Calculated properties

- am-InGaZnO4 with a surface OH concentration of 6.9 per nm², C atom (in C2H7GaNO; bonded to 3 H and N; one of 2 alike) of the adsorbed product of the step O-Ga(NMe2)2* + H2O → O-Ga(NMe2)(OH)* + HNMe2 (earlier: Ga(NMe2)3 monomer binds at O-H and loses NMe2 as HNMe2), adsorbed at a surface density of 0.86 × 10¹⁴ per cm²: HSE06 ΔSCF on r2SCAN+rVV10 geometries (remark: its lab check passed, but had no case like this; one small patch, and a learned potential made the glass; the surface is metastable, as it has a lower form; the product may have lower forms) core-level C 1s binding energy (from the vacuum level of the adsorbate-free surface, calibrated to one measured line) 290.98 eV
- AlN(0001) surface with three F atoms per four surface Al atoms, C atom (in C2H5Zn; bonded to 2 H, C and Zn) of reacted ZnEt2 (split into C2H5Zn (on F) and C2H5 (on Al)), adsorbed at a surface density of 1.00 × 10¹⁴ per cm²: PBEsol ΔSCF on r2SCAN+rVV10 geometries (remark: its lab check passed, but had no case like this; the slab has an unscreened polarization field; the slab's own field lowers the top's lines by roughly 0.55 eV against the substrate's; other products may be lower) core-level C 1s binding energy (from the vacuum level of the adsorbate-free surface, calibrated to one measured line) 289.17 eV
- SiO2(101) (α-cristobalite, single SiOH: 4.9 nm⁻²), C atom (in C2H6Al; bonded to 3 H and C) of the adsorbed product of the step O-AlEt2* → O-AlHEt* + CH2=CH2 (earlier: AlEt3 monomer binds at O-H and loses Et as C2H6), adsorbed at a surface density of 0.61 × 10¹⁴ per cm²: r2SCAN ΔSCF on r2SCAN+rVV10 geometries (remark: its lab check passed, but had no case like this; the product may have lower forms) core-level C 1s binding energy (from the vacuum level of the adsorbate-free surface, calibrated to one measured line) 289.64 eV
- bare W(110), C atom (bonded to 2 H and C, and to 3 W of the surface; one of 2 alike) of intact adsorbed (2,4-dimethylpentadienyl)(ethylcyclopentadienyl)ruthenium, coverage 0.88 per nm²: PBEsol ΔSCF on r2SCAN+rVV10 geometries (remark: its lab check passed, but had no case like this; partly dissociated, with a bond stretched by over 18%) core-level C 1s binding energy (from the Fermi level, calibrated to one measured line) 284.62 eV
- (-111)-oriented monoclinic HfO2 after surface hydroxylation (2.3 × 10¹⁴ terminal and 2.3 × 10¹⁴ bridging OH groups/cm²), C atom (in C4FeO4; bonded to O and Fe; one of 4 alike) of the adsorbed product of the step Fe(CO)5 → Fe(CO)4* + CO, adsorbed at a surface density of 0.76 × 10¹⁴ per cm²: HSE06 ΔSCF on r2SCAN+rVV10 geometries (remark: its lab check passed, but had no case like this; the product may have lower forms; less sure, as electrons probably drifted into a level that the hole pulls down) core-level C 1s binding energy (from the vacuum level of the adsorbate-free surface, calibrated to one measured line) 292.54 eV
- zinc-blende ZnS(110), with one H2S for each top Zn, a third of them split into SH and H, C atom (in C2H6Al; bonded to 3 H and Al; one of 2 alike) of the adsorbed product of the step S-H* + AlMe3 → S-AlMe2* + CH4, coverage 0.82 per nm²: HSE06 ΔSCF on r2SCAN+rVV10 geometries (remark: its lab check passed, but had no case like this; the surface is metastable, as it has a lower form; the product may have lower forms) core-level C 1s binding energy (from the vacuum level of the adsorbate-free surface, calibrated to one measured line) 288.11 eV
- uncovered (110) face of molybdenum, C atom (in C14H20HfO; bonded to 2 C and Hf, and to Mo of the surface) of reacted Hf(MeCp)2Me(OMe) (rearranged), adsorbed at a surface density of 0.65 × 10¹⁴ per cm²: PBEsol ΔSCF on r2SCAN+rVV10 geometries (remark: its lab check passed, but had no case like this; other products may be lower) core-level C 1s binding energy (from the Fermi level, calibrated to one measured line) 283.43 eV
- monoclinic ZrO2(-111) hydroxylated to 4.5 bridged OH groups/nm², C atom (bonded to 2 C and S) of intact adsorbed PhSH, adsorbed at a surface density of 0.75 × 10¹⁴ per cm²: PBEsol ΔSCF on r2SCAN+rVV10 geometries (remark: its lab check passed, but had no case like this; at best metastable, as a reacted form is lower) core-level C 1s binding energy (from the vacuum level of the adsorbate-free surface, calibrated to one measured line) 290.55 eV
- fluorinated wurtzite ZnO(10-10) with 11.9 F per nm², C atom (bonded to 3 H and O) of intact adsorbed MeOH, adsorbed at a surface density of 0.75 × 10¹⁴ per cm²: HSE06 ΔSCF on r2SCAN+rVV10 geometries (remark: its lab check passed, but had no case like this; the surface is metastable, as it has a lower form) core-level C 1s binding energy (from the vacuum level of the adsorbate-free surface, calibrated to one measured line) 292.64 eV
- clean Ge(100)-p(2×2) with buckled dimers, C atom (bonded to 2 H, O and C; one of 4 alike) of intact adsorbed Si(OEt)4, adsorbed at a surface density of 0.78 × 10¹⁴ per cm²: PBEsol ΔSCF on r2SCAN+rVV10 geometries (remark: its lab check passed, but had no case like this) core-level C 1s binding energy (from the vacuum level of the adsorbate-free surface, calibrated to one measured line) 291.67 eV
- bare β-Ga2O3 (010) surface, C atom (bonded to 3 H and C) of intact adsorbed EtOH, adsorbed at a surface density of 0.73 × 10¹⁴ per cm²: PBEsol ΔSCF on r2SCAN+rVV10 geometries (remark: its lab check passed, but had no case like this; the surface is metastable, as it has a lower form) core-level C 1s binding energy (from the vacuum level of the adsorbate-free surface, calibrated to one measured line) 290.80 eV
- uncovered (0001) face of ruthenium, C atom (bonded to H and 2 C, and to Ru of the surface; C-C 1.44 to 1.45 Å, C-surface Ru 2.42 Å) of intact adsorbed Mo(C6H6)2, adsorbed at a surface density of 0.99 × 10¹⁴ per cm²: PBEsol ΔSCF on r2SCAN+rVV10 geometries (remark: its lab check passed, but had no case like this; partly dissociated, with a bond stretched by over 18%; at best metastable, as a reacted form is lower) core-level C 1s binding energy (from the Fermi level, calibrated to one measured line) 284.62 eV
- bare Pt(111), C atom (bonded to 2 H, O and C) of intact adsorbed EtOH, coverage 0.94 per nm²: PBEsol ΔSCF on r2SCAN+rVV10 geometries core-level C 1s binding energy (from the Fermi level, calibrated to one measured line) 285.64 eV
- fluorine-terminated anatase TiO2(101) with 5.2 terminal and 5.2 bridging F atoms per square nanometre, C atom (bonded to 2 O and C) of intact adsorbed acetic acid, adsorbed at a surface density of 0.86 × 10¹⁴ per cm²: HSE06 ΔSCF on r2SCAN+rVV10 geometries (remark: its lab check passed, but had no case like this; less sure, as electrons probably drifted into a level that the hole pulls down) core-level C 1s binding energy (from the vacuum level of the adsorbate-free surface, calibrated to one measured line) 296.34 eV
- uncovered (100) face of copper, C atom (in C6H18N3Ti; bonded to 3 H and N; one of 6 alike) of the adsorbed product of the step Ti(NMe2)4 → Ti(NMe2)3* + NMe2*, adsorbed at a surface density of 0.99 × 10¹⁴ per cm²: r2SCAN ΔSCF on r2SCAN+rVV10 geometries (remark: its lab check passed, but had no case like this; the product may have lower forms; the hole is probably overscreened in this small cell; a charge-transfer final state, so the main line may lie higher) core-level C 1s binding energy (from the Fermi level, calibrated to one measured line) 286.25 eV
- unpassivated diamond (100) 2×1 with symmetric dimers, surface C atom (bonded to 3 C, and to Cl of the adsorbate; 0.1 Å above the adsorbate-free surface's top heavy atom) beside reacted SiCl4 (split into Cl3Si (on C) and Cl (on C)), adsorbed at a surface density of 0.99 × 10¹⁴ per cm²: r2SCAN ΔSCF on r2SCAN+rVV10 geometries (remark: its lab check passed, but had no case like this; other products may be lower) core-level C 1s binding energy (from the vacuum level of the adsorbate-free surface, calibrated to one measured line) 291.96 eV, core-level C 1s binding-energy shift (relative to the substrate's own line) 1.01 eV, initial-state part of the C 1s shift (relative to the substrate's own line) 1.17 eV, final-state (screening) part of the C 1s shift (relative to the substrate's own line) -0.16 eV